Computed values

- tetragonal Ta$_{2}$PuRb$_{2}$O$_{7}$ (#139): r²SCAN+U 5d orbital population per Ta atom (occupied states) 2.5, occupied Ta 5d band centre relative to E$_{F}$ -7.04 eV, 2p orbital population per O atom (occupied states) 4.9, occupied O 2p band centre relative to E$_{F}$ -5.98 eV
- rhombohedral TaZr$_{3}$Hf$_{3}$N$_{8}$ (#166): DFT (r2SCAN) unscreened plasma energy of the conduction electrons 4.98 eV, lowest-energy plasmon 2.52 eV, above-plasmon transparency window width 0.21 eV, plasmonic FOM (−Re ε/Im ε) at 633 nm 2.8, total solar absorptance of an opaque surface 31 %, light transmittance τ$_{v}$ of a 10 nm layer 79 %
- orthorhombic PdCoCa$_{2}$O$_{5}$ (#36): r²SCAN+U B$_{0}$ 121 GPa
- MgAl4O7 (C2/c): DFT (r2SCAN) DOS effective mass m$_{d}$* of the conduction band 0.41 m0, effective DOS N$_{c}$ (T = 300 K) 6.6e+18 cm^-3, energy separation to the next conduction band 3.20 eV, effective mass of a hole (m*$_{h}$) 4.5 m0, valence band DOS mass 4.0 m0, effective density of states in the valence band at 300 K 2e+20 cm^-3
- rhombohedral Pb$_{3}$K$_{4}$O$_{8}$ (#166): DFT (r2SCAN) mean K Bader volume 20.1 Å³, mean Pb Bader volume 15.3 Å³, mean O Bader volume 17.1 Å³
- rhombohedral VNb$_{6}$Tl$_{2}$Cl$_{18}$ (#148): r²SCAN+U G 19.2 GPa, Young's modulus 48.2 GPa, lateral contraction ratio ν 0.25, D$_{calc}$ 4.44 g/cm3, bulk modulus 32.3 GPa, A$_{U}$ 0.38
- triclinic VAg$_{2}$RbCl$_{8}$ (#2): r²SCAN+rVV10 mean atoms-in-molecules (AIM) charge on Rb 0.88 e, mean atoms-in-molecules (AIM) charge on Ag 0.72 e, mean atoms-in-molecules (AIM) charge on V 1.91 e, mean atoms-in-molecules (AIM) charge on Cl -0.53 e
- orthorhombic ULuCsS$_{5}$ (#63): r²SCAN+rVV10 energy above the convex hull 0.0 meV per atom, cohesive energy (E$_{coh}$) 5.14 eV per atom, D$_{calc}$ 5.49 g/cm3, formation enthalpy with spin-orbit coupling -1.795 eV per atom
- monoclinic PtTe$_{2}$Br (#12): hybrid DFT (HSE06) computed band gap 0.17 eV
- monoclinic K$_{3}$CaP$_{2}$O$_{8}$ (#12): DFT (r2SCAN) energy distance to the opposite-spin VBM 0.08 eV
- C2H8N8O6Sr (C2/c): r²SCAN+rVV10 DOS effective mass m$_{d}$* of the conduction band 17 m0, effective DOS N$_{c}$ (T = 300 K) 1.7e+21 cm^-3, energy separation to the next conduction band 0.00 eV, effective mass of a hole (m*$_{h}$) 11 m0, valence band DOS mass 7.2 m0, effective density of states in the valence band at 300 K 4.9e+20 cm^-3
- orthorhombic Ti$_{5}$Ge$_{2}$As$_{2}$ (#64): DFT (r2SCAN) EFG V$_{zz}$ (Ge) 6.67 ×10²¹ V/m², germanium electric field gradient (EFG) asymmetry parameter 0.21, Ge quadrupolar coupling magnitude 31.6 MHz, frequency of the uppermost Ge NQR line 5.25 MHz, EFG V$_{zz}$ (As) 4.78 ×10²¹ V/m², arsenic electric field gradient (EFG) asymmetry parameter 0.70